Relaxed structures from a DFT study of P on Mg's site in MgZnO2 (Pmc21)

They can include metastable forms and reference structures, such as a clean host or a free molecule. Learned potentials proposed many of the starting structures, and made any amorphous part.

A periodic cell (Mg15O32PZn16, charge +3), relaxed in r2SCAN with forces of up to 0.28 eV/Å left:
64
Lattice="-6.5291 5.614 5.1527 -6.5291 5.614 -5.1527 -6.5291 -5.614 5.1527" pbc="T T T"
O -6.529 5.077 -4.641
Mg -9.79 4.667 -2.562
Mg -6.527 4.683 -2.566
O -8.144 3.767 -2.019
O -4.908 3.768 -2.02
O -9.777 6.548 -1.994
Zn -11.247 9.285 -0.059
Mg -9.798 0.928 -0.011
Mg -3.255 0.928 -0.011
Mg -6.527 0.984 0.013
Zn -8.142 3.75 -0.021
Zn -4.911 3.748 -0.022
Zn -11.461 3.866 -0.037
Mg -9.795 6.55 -0.002
Mg -13.055 6.6 0
O -11.764 1.658 0.449
O -8.203 1.876 0.579
O -4.849 1.875 0.578
O -13.055 4.71 0.629
O -9.812 4.659 0.579
O -6.525 4.707 0.65
O -11.419 7.491 0.599
Mg -6.526 -0.935 2.54
Mg -9.792 -0.944 2.589
Zn -8.149 1.866 2.559
Zn -4.904 1.864 2.559
Mg -6.527 4.598 2.599
Mg -13.055 4.682 2.606
Mg -9.794 4.654 2.55
Zn -14.671 7.482 2.6
Zn -11.44 7.482 2.599
Zn -14.673 1.867 2.736
Zn -11.438 1.868 2.734
O -14.689 3.74 3.138
O -11.42 3.74 3.14
O -8.142 -1.867 3.175
O -4.911 -1.869 3.175
O -13.055 0.918 3.2
O -9.805 0.936 3.161
O -6.527 0.923 3.179
O -8.165 3.757 3.178
O -4.887 3.757 3.174
O -16.333 6.521 3.186
O -13.055 6.545 3.196
O -9.776 6.524 3.186
P -6.518 -4.696 5.109
Zn -8.12 -1.748 5.115
Zn -8.332 3.671 5.098
Zn -14.67 3.761 5.143
Zn -11.441 3.759 5.145
Mg -13.056 0.939 5.17
Mg -9.786 0.937 5.152
O -7.809 -3.964 5.594
O -9.769 -0.956 5.73
O -13.055 4.705 5.731
O -14.681 1.856 5.751
O -11.43 1.854 5.755
O -8.161 1.877 5.753
O -16.307 4.703 5.774
O -9.804 4.704 5.775
Mg -9.786 -0.961 7.702
Zn -14.824 1.945 7.681
Zn -11.291 1.939 7.687
O -13.056 0.871 8.701

A periodic cell (Mg15O32PZn16, charge +1), relaxed in r2SCAN with forces of up to 0.40 eV/Å left:
64
Lattice="-6.5291 5.614 5.1527 -6.5291 5.614 -5.1527 -6.5291 -5.614 5.1527" pbc="T T T"
O -6.526 5.032 -4.382
Mg -6.526 4.709 -2.337
O -8.185 3.745 -2.035
O -4.867 3.745 -2.034
O -9.815 6.519 -2.007
Zn -8.211 3.71 -0.05
Mg -9.867 0.954 0.006
Mg -6.527 0.988 0.014
Mg -3.186 0.954 0.007
Zn -4.842 3.709 -0.049
Zn -11.468 3.751 -0.008
Mg -9.856 6.551 -0.033
Zn -11.388 9.355 -0.01
P -13.056 0.903 0.069
O -6.527 4.55 0.436
O -8.226 1.843 0.581
O -4.827 1.842 0.582
O -13.054 4.698 0.604
O -9.837 4.659 0.592
O -11.464 7.505 0.58
O -11.736 1.69 0.691
Mg -6.525 4.641 2.432
Mg -9.771 -0.967 2.555
Mg -6.526 -0.98 2.557
Mg -3.281 -0.967 2.554
Zn -8.147 1.878 2.565
Zn -4.905 1.875 2.566
Mg -13.055 4.686 2.58
Mg -9.763 4.679 2.571
Zn -14.694 7.473 2.58
Zn -11.42 7.474 2.581
Zn -14.659 1.856 2.839
Zn -11.45 1.856 2.838
O -9.764 0.906 3.145
O -14.702 3.783 3.112
O -11.408 3.783 3.113
O -8.152 -1.895 3.185
O -4.899 -1.894 3.186
O -6.527 0.9 3.156
O -8.121 3.771 3.177
O -4.931 3.769 3.177
O -13.057 6.55 3.192
O -16.356 6.554 3.191
O -9.758 6.555 3.191
O -13.054 0.941 3.387
Zn -8.111 -1.862 5.144
Mg -9.726 0.935 5.12
Mg -6.526 0.957 5.125
Zn -8.191 3.742 5.143
Zn -14.698 3.809 5.113
Zn -11.409 3.807 5.113
Mg -13.055 0.969 5.398
O -14.815 1.936 5.591
O -11.295 1.935 5.591
O -9.744 -0.957 5.744
O -8.117 1.891 5.732
O -16.352 4.722 5.744
O -13.054 4.714 5.741
O -9.757 4.722 5.743
O -7.847 -3.924 5.844
O -13.055 0.935 7.419
Zn -14.709 1.882 7.606
Zn -11.403 1.884 7.605
Mg -9.819 -0.935 7.723

A periodic cell (Mg15O32PZn16, charge +2, atomic moments summing to 0.5 μB), relaxed in r2SCAN with forces of up to 0.23 eV/Å left:
64
Lattice="-6.5291 5.614 5.1527 -6.5291 5.614 -5.1527 -6.5291 -5.614 5.1527" pbc="T T T"
O -6.528 5.081 -4.646
Mg -9.792 4.665 -2.573
Mg -6.526 4.683 -2.58
O -8.144 3.769 -2.035
O -4.909 3.768 -2.034
O -9.78 6.542 -1.998
Zn -11.25 9.285 -0.066
Mg -9.799 0.934 -0.023
Mg -3.253 0.935 -0.023
Mg -6.526 0.986 -0.001
Zn -8.14 3.754 -0.034
Zn -4.912 3.752 -0.033
Zn -11.454 3.852 -0.042
Mg -9.796 6.55 -0.01
O -11.761 1.662 0.424
O -8.2 1.876 0.564
O -4.851 1.875 0.564
O -13.054 4.713 0.617
O -9.806 4.665 0.571
O -6.526 4.71 0.643
O -11.421 7.487 0.587
Mg -6.526 -0.939 2.537
Zn -8.15 1.862 2.546
Zn -4.902 1.86 2.547
Mg -9.793 4.653 2.539
Mg -9.791 -0.948 2.579
Mg -6.527 4.594 2.586
Mg -13.055 4.682 2.59
Zn -14.676 7.481 2.589
Zn -11.437 7.481 2.587
Zn -14.674 1.867 2.737
Zn -11.435 1.868 2.738
O -14.689 3.746 3.128
O -11.421 3.746 3.131
O -8.145 -1.867 3.163
O -4.909 -1.871 3.163
O -13.054 0.913 3.193
O -9.799 0.928 3.156
O -6.526 0.92 3.169
O -8.166 3.754 3.164
O -4.888 3.754 3.163
O -16.338 6.52 3.174
O -13.056 6.543 3.184
O -9.774 6.521 3.173
P -6.518 -4.695 5.096
Zn -8.124 -1.761 5.111
Mg -9.785 0.935 5.144
Mg -6.526 0.983 5.14
Zn -8.332 3.67 5.088
Zn -14.667 3.769 5.135
Zn -11.445 3.766 5.138
Mg -13.055 0.938 5.163
O -7.813 -3.958 5.569
O -9.774 -0.951 5.723
O -14.682 1.86 5.726
O -11.428 1.857 5.731
O -8.161 1.872 5.741
O -13.055 4.716 5.73
O -16.309 4.711 5.765
O -9.802 4.711 5.765
Mg -9.789 -0.961 7.692
Zn -14.806 1.935 7.666
Zn -11.311 1.93 7.672
O -13.061 0.861 8.684

A periodic cell (Mg39O80PZn40, charge +3), relaxed in r2SCAN with forces of up to 0.21 eV/Å left:
160
Lattice="13.0582 0 0 6.5291 5.614 -10.3053 6.5291 11.228 5.1527" pbc="T T T"
Mg 9.805 4.641 -7.705
Mg 16.313 4.642 -7.704
Mg 6.529 4.684 -7.678
Mg 13.059 4.654 -7.722
Zn 11.441 7.5 -7.722
Zn 14.678 7.498 -7.721
Mg 9.805 10.284 -7.712
Mg 13.058 10.282 -7.72
Mg 16.31 10.284 -7.712
Mg 19.586 10.307 -7.695
Zn 8.146 7.485 -7.505
Zn 17.972 7.484 -7.498
O 9.781 6.533 -7.155
O 16.336 6.532 -7.152
O 17.956 9.366 -7.172
O 21.217 9.365 -7.172
O 6.531 6.527 -7.062
O 13.058 6.53 -7.135
O 11.427 9.369 -7.138
O 14.688 9.368 -7.138
O 13.058 12.159 -7.121
O 16.314 12.154 -7.114
O 19.586 12.168 -7.118
O 22.859 12.154 -7.114
Zn 4.892 3.724 -5.16
Zn 8.161 3.724 -5.161
Zn 11.438 3.743 -5.168
Zn 14.678 3.74 -5.168
Mg 13.057 6.572 -5.16
Mg 13.058 12.171 -5.153
Zn 14.874 14.885 -5.211
Zn 24.3 14.888 -5.211
Mg 6.529 6.542 -5.062
Mg 9.815 6.555 -5.147
Mg 16.299 6.555 -5.145
Zn 8.168 9.365 -5.136
Zn 11.432 9.354 -5.142
Zn 14.677 9.354 -5.142
Zn 17.943 9.365 -5.136
Mg 9.798 12.169 -5.141
Mg 16.32 12.169 -5.14
Mg 19.588 12.199 -5.149
Zn 17.986 14.978 -5.139
Zn 21.193 14.978 -5.141
O 9.799 4.675 -4.564
O 13.059 4.691 -4.558
O 16.314 4.675 -4.562
O 8.177 7.47 -4.59
O 11.431 7.469 -4.566
O 14.683 7.469 -4.565
O 17.938 7.47 -4.59
O 19.585 10.31 -4.584
O 11.443 13.107 -4.555
O 14.675 13.105 -4.553
O 17.945 13.099 -4.572
O 21.232 13.099 -4.572
O 13.06 16.314 -4.607
O 6.527 4.658 -4.548
O 9.794 10.304 -4.549
O 13.055 10.313 -4.538
O 16.317 10.303 -4.55
O 16.32 15.939 -4.521
O 19.59 15.949 -4.536
O 22.855 15.941 -4.519
Zn 4.912 1.862 -2.572
Zn 8.143 1.861 -2.572
Zn 11.274 1.945 -2.627
Zn 14.842 1.946 -2.628
Mg 6.527 4.636 -2.57
Mg 9.779 4.676 -2.591
Mg 13.057 4.682 -2.605
Mg 16.336 4.676 -2.591
Zn 8.166 7.488 -2.579
Zn 11.428 7.492 -2.574
Zn 14.679 7.492 -2.573
Zn 17.941 7.488 -2.579
Mg 9.796 10.265 -2.572
Mg 13.058 10.267 -2.565
Mg 16.321 10.264 -2.572
Mg 19.587 10.267 -2.607
Zn 11.434 13.087 -2.553
Zn 14.689 13.085 -2.551
Zn 17.961 13.088 -2.589
Zn 21.222 13.087 -2.591
O 4.882 3.74 -1.986
O 8.173 3.74 -1.989
O 11.436 3.749 -1.973
O 14.678 3.749 -1.974
O 6.525 6.524 -2.012
O 9.795 6.529 -1.973
O 13.055 6.522 -1.951
O 16.314 6.529 -1.972
O 8.153 9.367 -1.995
O 11.425 9.364 -1.979
O 14.691 9.364 -1.978
O 17.964 9.366 -1.994
O 9.794 12.147 -1.984
O 13.06 12.145 -1.962
O 16.328 12.146 -1.984
O 19.591 12.135 -1.995
O 11.44 14.989 -2.018
O 14.677 14.989 -2.018
O 17.962 14.966 -1.986
O 21.215 14.965 -1.986
O 13.062 0.867 -1.581
Mg 3.259 0.931 0.013
Mg 9.802 0.932 0.012
P 13.054 0.923 -0.018
Mg 6.531 0.979 0.023
Zn 4.909 3.752 -0.001
Zn 8.153 3.752 -0.006
Zn 11.445 3.905 -0.033
Zn 14.674 3.903 -0.035
Mg 6.53 6.572 -0.031
Mg 9.782 6.585 0
Mg 13.059 6.622 0.018
Mg 16.335 6.584 0.001
Zn 8.158 9.369 -0.01
Zn 11.432 9.361 0.007
Zn 14.695 9.361 0.008
Zn 17.969 9.367 -0.009
Mg 9.793 12.172 -0.022
Mg 13.06 12.171 0.012
Mg 16.329 12.173 -0.022
Mg 19.59 12.171 -0.042
O 1.289 1.662 0.45
O 11.767 1.669 0.454
O 4.855 1.87 0.59
O 8.206 1.87 0.591
O 3.249 4.676 0.611
O 6.531 4.701 0.604
O 9.809 4.677 0.611
O 13.06 4.711 0.629
O 8.149 7.485 0.583
O 11.411 7.476 0.603
O 14.707 7.476 0.604
O 17.969 7.484 0.583
O 9.787 10.314 0.597
O 13.062 10.305 0.62
O 16.338 10.315 0.597
O 11.414 13.076 0.596
O 14.706 13.076 0.596
O 17.98 13.072 0.615
O 21.2 13.07 0.614
O 19.591 10.341 0.654
Zn 4.898 7.464 2.56
Zn 8.157 7.465 2.56
Zn 11.418 7.497 2.591
Zn 14.695 7.496 2.592
Mg 6.53 10.222 2.593
Mg 9.808 10.267 2.552
Mg 13.059 10.269 2.589
Mg 16.311 10.267 2.552
O 8.164 9.38 3.177
O 11.419 9.379 3.187
O 14.699 9.379 3.186
O 17.953 9.379 3.178
O 9.773 12.133 3.213
O 13.057 12.145 3.202
O 16.342 12.134 3.212

A periodic cell (Mg39O80PZn40, charge +1), relaxed in r2SCAN:
160
Lattice="13.0582 0 0 6.5291 5.614 -10.3053 6.5291 11.228 5.1527" pbc="T T T"
Mg 13.059 4.679 -7.757
Mg 9.782 4.671 -7.722
Mg 16.334 4.669 -7.721
Zn 11.425 7.5 -7.725
Zn 14.69 7.5 -7.724
Mg 9.789 10.289 -7.68
Mg 13.057 10.287 -7.732
Mg 16.325 10.29 -7.679
Mg 19.586 10.311 -7.668
Mg 6.528 4.71 -7.544
Zn 8.121 7.501 -7.506
Zn 17.988 7.501 -7.507
O 16.333 6.549 -7.125
O 9.78 6.552 -7.127
O 13.058 6.551 -7.14
O 11.43 9.378 -7.142
O 14.685 9.378 -7.141
O 17.962 9.389 -7.101
O 21.21 9.389 -7.101
O 13.053 12.16 -7.132
O 16.31 12.171 -7.102
O 19.584 12.178 -7.082
O 22.857 12.17 -7.102
O 6.526 6.55 -6.946
Zn 11.422 3.784 -5.211
Zn 14.692 3.783 -5.21
Mg 13.058 6.575 -5.162
Mg 13.057 12.197 -5.164
Zn 14.741 14.989 -5.189
Zn 24.436 14.989 -5.19
Zn 4.878 3.726 -5.114
Zn 8.181 3.726 -5.115
Mg 9.809 6.582 -5.135
Mg 16.308 6.582 -5.134
Zn 8.153 9.396 -5.075
Zn 11.439 9.363 -5.149
Zn 14.675 9.364 -5.148
Zn 17.963 9.397 -5.076
Mg 16.313 12.22 -5.119
Mg 19.587 12.218 -5.1
Mg 22.862 12.219 -5.119
Zn 17.955 14.986 -5.128
Zn 21.223 14.985 -5.127
Mg 6.529 6.57 -4.985
O 13.058 4.707 -4.558
O 11.439 7.485 -4.557
O 14.678 7.486 -4.558
O 9.819 10.333 -4.567
O 16.297 10.334 -4.568
O 11.461 13.16 -4.568
O 14.655 13.159 -4.569
O 19.589 15.956 -4.57
O 6.53 4.665 -4.527
O 9.793 4.718 -4.544
O 16.323 4.717 -4.544
O 8.187 7.494 -4.547
O 17.93 7.495 -4.548
O 13.057 10.336 -4.542
O 19.587 10.345 -4.487
O 17.945 13.118 -4.529
O 21.23 13.116 -4.529
O 16.291 15.956 -4.539
O 22.886 15.956 -4.538
O 13.058 16.284 -4.401
Zn 11.408 1.872 -2.713
Zn 14.71 1.875 -2.711
Zn 4.887 1.857 -2.561
Zn 8.174 1.857 -2.565
Mg 6.53 4.627 -2.554
Mg 9.809 4.639 -2.578
Mg 13.059 4.627 -2.597
Mg 16.309 4.639 -2.577
Zn 8.194 7.462 -2.55
Zn 11.442 7.469 -2.564
Zn 14.675 7.47 -2.566
Zn 17.923 7.463 -2.551
Mg 9.822 10.262 -2.599
Mg 13.058 10.271 -2.568
Mg 16.295 10.264 -2.6
Zn 11.447 13.111 -2.567
Zn 14.669 13.114 -2.567
Mg 19.588 10.286 -2.483
Zn 17.972 13.095 -2.51
Zn 21.206 13.091 -2.51
O 4.883 3.746 -1.977
O 8.177 3.745 -1.976
O 11.435 3.709 -1.957
O 14.683 3.711 -1.955
O 6.529 6.519 -1.998
O 13.059 6.489 -1.951
O 16.298 6.5 -1.95
O 8.198 9.348 -2.032
O 11.439 9.348 -1.979
O 14.679 9.349 -1.979
O 17.919 9.349 -2.035
O 9.83 12.134 -2.029
O 13.059 12.143 -1.96
O 16.288 12.138 -2.031
O 11.427 14.989 -1.969
O 14.689 14.992 -1.97
O 17.953 15.02 -2.039
O 21.222 15.017 -2.039
O 9.818 6.499 -1.949
O 19.587 12.159 -1.893
Zn 8.211 9.315 -0.05
Zn 17.908 9.316 -0.054
Mg 9.836 12.164 -0.063
Mg 16.284 12.164 -0.065
P 13.058 0.921 0.037
Mg 3.21 0.961 0.011
Mg 6.531 0.988 0.009
Mg 9.85 0.96 0.01
Zn 4.893 3.75 0.004
Zn 8.172 3.749 0.006
Zn 11.473 3.774 -0.01
Zn 14.646 3.773 -0.006
Mg 9.816 6.531 0.022
Mg 16.3 6.531 0.02
Mg 6.529 6.573 -0.014
Mg 13.058 6.57 0.019
Zn 11.434 9.346 0.014
Zn 14.684 9.344 0.015
Mg 13.059 12.166 0.018
Mg 19.589 12.182 0.173
O 19.588 10.162 0.431
O 17.847 13.152 0.433
O 21.33 13.152 0.434
O 4.847 1.862 0.589
O 8.214 1.861 0.59
O 3.218 4.633 0.638
O 9.844 4.634 0.639
O 6.532 4.692 0.595
O 8.183 7.433 0.588
O 17.933 7.434 0.586
O 11.429 7.46 0.614
O 14.688 7.459 0.614
O 9.8 10.306 0.6
O 13.06 10.297 0.63
O 16.318 10.306 0.598
O 11.436 13.072 0.604
O 14.683 13.071 0.601
O 1.318 1.687 0.687
O 11.74 1.687 0.687
O 13.059 4.683 0.657
O 19.589 12.16 2.246
Mg 19.587 10.259 2.41
Zn 4.892 7.498 2.57
Zn 8.154 7.497 2.572
Zn 11.42 7.508 2.606
Zn 14.689 7.507 2.606
Mg 9.777 10.302 2.568
Mg 13.058 10.279 2.609
Mg 16.338 10.302 2.567
O 8.125 9.402 3.168
O 11.402 9.394 3.184
O 14.714 9.394 3.184
O 17.99 9.402 3.167
O 9.754 12.171 3.21
O 13.06 12.16 3.194
O 16.363 12.171 3.209

A periodic cell (Mg39O80PZn40, charge +2, atomic moments summing to 0.5 μB), relaxed in r2SCAN with forces of up to 0.15 eV/Å left:
160
Lattice="13.0582 0 0 6.5291 5.614 -10.3053 6.5291 11.228 5.1527" pbc="T T T"
Mg 9.804 4.644 -7.707
Mg 16.314 4.645 -7.707
Mg 6.529 4.684 -7.677
Mg 13.059 4.656 -7.723
Zn 11.437 7.499 -7.726
Zn 14.68 7.497 -7.724
Mg 9.803 10.282 -7.715
Mg 13.057 10.279 -7.724
Mg 16.31 10.282 -7.715
Mg 19.586 10.305 -7.697
Zn 8.146 7.485 -7.507
Zn 17.971 7.483 -7.502
O 9.781 6.532 -7.15
O 17.955 9.367 -7.171
O 21.216 9.367 -7.171
O 6.53 6.526 -7.06
O 13.057 6.532 -7.136
O 16.335 6.532 -7.147
O 11.426 9.369 -7.139
O 14.688 9.368 -7.139
O 13.057 12.154 -7.123
O 16.314 12.151 -7.116
O 19.584 12.166 -7.118
O 22.857 12.151 -7.116
Zn 4.893 3.728 -5.16
Zn 8.162 3.728 -5.161
Zn 11.439 3.744 -5.166
Zn 14.679 3.741 -5.167
Mg 13.057 6.572 -5.162
Mg 13.058 12.171 -5.155
Zn 14.871 14.889 -5.211
Zn 24.309 14.891 -5.21
Mg 6.528 6.543 -5.062
Mg 9.815 6.554 -5.146
Mg 16.299 6.554 -5.144
Zn 8.167 9.364 -5.138
Zn 11.431 9.353 -5.144
Zn 14.677 9.353 -5.143
Zn 17.942 9.363 -5.138
Mg 9.797 12.168 -5.143
Mg 16.321 12.168 -5.142
Mg 19.587 12.2 -5.149
Zn 17.984 14.982 -5.141
Zn 21.196 14.982 -5.145
O 9.8 4.677 -4.562
O 13.059 4.694 -4.557
O 16.315 4.677 -4.56
O 8.177 7.469 -4.592
O 11.431 7.468 -4.566
O 14.683 7.468 -4.565
O 17.938 7.469 -4.591
O 19.584 10.311 -4.584
O 11.442 13.104 -4.558
O 14.676 13.102 -4.557
O 17.944 13.1 -4.573
O 21.232 13.1 -4.575
O 13.062 16.308 -4.603
O 6.528 4.661 -4.546
O 9.794 10.303 -4.548
O 13.055 10.312 -4.538
O 16.316 10.302 -4.548
O 16.322 15.944 -4.522
O 22.856 15.943 -4.522
O 19.59 15.952 -4.538
Zn 4.911 1.864 -2.575
Zn 8.147 1.864 -2.575
Zn 11.293 1.938 -2.625
Zn 14.829 1.94 -2.628
Mg 6.527 4.636 -2.571
Mg 9.78 4.673 -2.591
Mg 13.058 4.68 -2.603
Mg 16.334 4.673 -2.589
Zn 8.165 7.484 -2.582
Zn 11.427 7.488 -2.575
Zn 14.679 7.488 -2.574
Zn 17.94 7.484 -2.58
Mg 9.796 10.264 -2.572
Mg 13.058 10.267 -2.566
Mg 16.321 10.264 -2.572
Mg 19.587 10.265 -2.608
Zn 11.434 13.089 -2.555
Zn 14.688 13.087 -2.553
Zn 17.96 13.089 -2.589
Zn 21.223 13.089 -2.591
O 4.883 3.743 -1.989
O 8.172 3.743 -1.991
O 11.435 3.75 -1.975
O 14.679 3.749 -1.975
O 6.525 6.522 -2.011
O 9.794 6.527 -1.973
O 13.053 6.521 -1.952
O 16.313 6.526 -1.972
O 8.153 9.364 -1.997
O 11.425 9.362 -1.981
O 14.69 9.363 -1.981
O 17.963 9.363 -1.997
O 9.795 12.146 -1.986
O 13.06 12.144 -1.963
O 16.328 12.145 -1.985
O 19.59 12.133 -1.998
O 11.44 14.991 -2.018
O 14.677 14.991 -2.019
O 17.961 14.969 -1.987
O 21.215 14.968 -1.988
Mg 3.258 0.934 0.007
Mg 9.804 0.933 0.006
P 13.055 0.915 -0.021
Mg 6.531 0.982 0.019
Zn 4.905 3.754 -0.003
Zn 8.155 3.753 -0.006
Zn 11.445 3.894 -0.03
Zn 14.67 3.887 -0.029
Mg 6.529 6.57 -0.031
Mg 9.783 6.582 -0.002
Mg 13.058 6.617 0.017
Mg 16.332 6.581 0
Zn 8.158 9.368 -0.011
Zn 11.431 9.36 0.006
Zn 14.695 9.361 0.007
Zn 17.968 9.366 -0.011
Mg 9.794 12.174 -0.023
Mg 13.06 12.173 0.01
Mg 16.329 12.175 -0.022
Mg 19.59 12.171 -0.044
O 1.289 1.658 0.445
O 11.769 1.665 0.449
O 4.855 1.869 0.587
O 8.206 1.869 0.588
O 3.248 4.677 0.611
O 6.531 4.701 0.603
O 9.809 4.68 0.61
O 13.059 4.713 0.631
O 8.149 7.483 0.579
O 11.411 7.475 0.6
O 14.706 7.475 0.601
O 17.967 7.481 0.579
O 9.787 10.315 0.595
O 13.062 10.307 0.618
O 16.338 10.315 0.595
O 19.591 10.34 0.65
O 11.415 13.078 0.592
O 14.705 13.078 0.591
O 17.979 13.072 0.61
O 21.202 13.07 0.608
Zn 4.898 7.462 2.558
Zn 8.157 7.462 2.558
Zn 11.417 7.496 2.589
Zn 14.694 7.495 2.59
Mg 6.53 10.217 2.587
Mg 9.806 10.269 2.55
Mg 13.058 10.271 2.587
Mg 16.312 10.269 2.551
O 8.166 9.376 3.173
O 11.418 9.38 3.183
O 14.698 9.38 3.18
O 17.952 9.375 3.173
O 9.774 12.134 3.208
O 13.059 12.147 3.198
O 16.343 12.135 3.207
O 19.591 12.083 3.568

A periodic cell (Mg15O32PZn16, charge +1), relaxed in r2SCAN with forces of up to 0.19 eV/Å left:
64
Lattice="-6.5291 5.614 5.1527 -6.5291 5.614 -5.1527 -6.5291 -5.614 5.1527" pbc="T T T"
Mg -6.548 4.698 -2.598
Mg -9.807 4.682 -2.492
O -8.145 3.774 -2.006
O -4.931 3.765 -2.032
O -9.77 6.607 -2.035
Mg -3.277 0.835 -0.065
Mg -9.79 6.704 -0.053
Mg -6.427 0.937 -0.025
Zn -8.17 3.747 0.007
Zn -4.907 3.749 -0.021
Zn -11.371 3.796 0.026
Mg -13.059 6.594 0.01
Zn -11.367 9.409 -0.035
Mg -9.694 1.042 0.062
O -13.221 10.575 0.447
O -9.713 4.878 0.478
O -7.978 1.874 0.563
O -4.799 1.867 0.554
O -13.049 4.697 0.61
O -6.508 4.717 0.629
O -11.449 7.573 0.573
O -10.628 2.388 1.021
Mg -9.875 4.527 2.419
Zn -8.206 1.821 2.53
Zn -4.923 1.879 2.536
Mg -9.801 -0.951 2.599
Mg -6.551 -0.944 2.606
Zn -14.637 1.868 2.62
Mg -6.6 4.571 2.571
Mg -16.336 4.652 2.6
Mg -13.054 4.654 2.591
Zn -14.678 7.491 2.632
Zn -11.432 7.477 2.57
Zn -11.371 1.893 2.677
O -14.697 3.736 3.145
O -8.23 3.71 3.146
O -9.834 6.445 3.129
O -8.175 -1.917 3.175
O -4.933 -1.871 3.201
O -13.027 0.935 3.181
O -6.521 0.929 3.195
O -4.934 3.773 3.172
O -16.335 6.524 3.232
O -13.051 6.525 3.161
O -9.753 0.858 3.303
O -11.475 3.791 3.304
P -6.536 -4.705 5.088
Zn -8.118 -1.822 5.128
Zn -8.352 3.668 5.085
Mg -9.788 0.91 5.239
Mg -13.061 0.953 5.154
Zn -11.464 3.715 5.241
Zn -14.674 3.81 5.156
O -7.961 -4.023 5.552
O -14.66 1.921 5.744
O -9.759 -0.996 5.785
O -11.445 1.809 5.847
O -8.163 1.869 5.79
O -13.069 4.712 5.803
O -9.831 4.662 5.841
O -16.33 4.75 5.772
Zn -14.826 1.857 7.69
Zn -11.365 1.902 7.792
O -13.226 0.802 8.609

A periodic cell (Mg15O32PZn16, charge +3), relaxed in HSE06 with forces of up to 0.12 eV/Å left:
64
Lattice="-6.5291 5.614 5.1527 -6.5291 5.614 -5.1527 -6.5291 -5.614 5.1527" pbc="T T T"
O -6.528 5.078 -4.635
Mg -9.785 4.671 -2.566
Mg -6.526 4.688 -2.553
O -8.143 3.772 -2.017
O -4.909 3.772 -2.017
O -9.773 6.549 -1.992
Zn -11.242 9.282 -0.059
Mg -9.789 0.92 -0.02
Mg -3.263 0.92 -0.02
Mg -6.526 0.986 0.01
Zn -8.141 3.746 -0.02
Zn -4.911 3.746 -0.02
Zn -11.461 3.871 -0.049
Mg -9.797 6.548 0.002
O -11.767 1.656 0.443
O -8.205 1.872 0.577
O -4.847 1.873 0.577
O -13.056 4.712 0.621
O -9.814 4.656 0.576
O -11.421 7.492 0.599
O -6.526 4.702 0.658
Mg -6.526 -0.931 2.541
Mg -9.798 4.65 2.547
Mg -9.797 -0.942 2.587
Zn -8.152 1.866 2.555
Zn -4.9 1.866 2.555
Mg -6.525 4.593 2.607
Mg -13.055 4.682 2.6
Zn -14.665 7.489 2.599
Zn -11.446 7.489 2.599
Zn -11.444 1.865 2.749
Zn -14.666 1.865 2.75
O -14.686 3.739 3.141
O -11.424 3.739 3.142
O -8.145 -1.864 3.168
O -4.907 -1.863 3.168
O -13.055 0.916 3.217
O -9.808 0.936 3.161
O -6.526 0.927 3.173
O -8.168 3.757 3.177
O -4.883 3.756 3.177
O -16.324 6.521 3.179
O -13.055 6.542 3.193
O -9.786 6.52 3.179
P -6.523 -4.699 5.112
Zn -8.12 -1.744 5.104
Mg -6.526 0.99 5.147
Zn -8.338 3.669 5.094
Zn -14.658 3.76 5.146
Zn -11.452 3.759 5.147
Mg -13.055 0.934 5.185
Mg -9.786 0.935 5.155
O -7.811 -3.961 5.591
O -9.767 -0.957 5.728
O -13.055 4.711 5.734
O -14.682 1.854 5.756
O -11.429 1.854 5.758
O -8.16 1.878 5.752
O -16.3 4.7 5.77
O -9.81 4.701 5.77
Mg -9.784 -0.963 7.7
Zn -14.837 1.947 7.683
Zn -11.277 1.945 7.686
O -13.055 0.873 8.706

A periodic cell (Mg15O32PZn16, charge +2, net moment 1 μB), relaxed in HSE06 with forces of up to 0.12 eV/Å left:
64
Lattice="-6.5291 5.614 5.1527 -6.5291 5.614 -5.1527 -6.5291 -5.614 5.1527" pbc="T T T"
O -6.527 5.078 -4.637
Mg -9.786 4.67 -2.576
Mg -6.526 4.69 -2.562
O -8.142 3.77 -2.031
O -4.91 3.77 -2.031
O -9.777 6.545 -1.999
Zn -11.46 3.861 -0.056
Zn -11.25 9.287 -0.065
Mg -9.792 0.924 -0.03
Mg -3.261 0.924 -0.03
Mg -6.526 0.986 -0.002
Zn -8.144 3.75 -0.032
Zn -4.908 3.75 -0.032
Mg -9.798 6.547 -0.008
O -11.767 1.656 0.425
O -8.203 1.873 0.562
O -4.849 1.874 0.562
O -13.056 4.716 0.608
O -9.812 4.661 0.568
O -6.526 4.703 0.646
O -11.422 7.491 0.587
Mg -6.526 -0.933 2.534
Zn -8.155 1.863 2.543
Zn -4.898 1.863 2.543
Mg -9.796 4.652 2.537
Mg -9.796 -0.944 2.577
Mg -6.526 4.59 2.593
Mg -13.055 4.684 2.585
Zn -14.667 7.486 2.586
Zn -11.443 7.486 2.586
Zn -14.67 1.868 2.742
Zn -11.441 1.868 2.742
O -14.686 3.745 3.13
O -11.424 3.745 3.131
O -8.146 -1.867 3.154
O -4.906 -1.866 3.155
O -13.056 0.916 3.209
O -9.805 0.931 3.154
O -6.526 0.926 3.162
O -8.168 3.754 3.165
O -4.884 3.754 3.165
O -16.326 6.521 3.169
O -13.055 6.541 3.183
O -9.784 6.521 3.169
P -6.523 -4.702 5.103
Zn -8.121 -1.755 5.096
Mg -9.784 0.933 5.145
Mg -6.526 0.988 5.134
Zn -8.331 3.672 5.088
Zn -14.66 3.765 5.137
Zn -11.45 3.765 5.138
Mg -13.055 0.935 5.176
O -7.811 -3.962 5.575
O -9.769 -0.954 5.721
O -14.684 1.857 5.736
O -11.427 1.857 5.737
O -8.16 1.875 5.739
O -13.055 4.717 5.728
O -16.304 4.706 5.761
O -9.806 4.706 5.761
Mg -9.786 -0.961 7.69
Zn -14.818 1.935 7.671
Zn -11.293 1.935 7.673
O -13.055 0.86 8.695
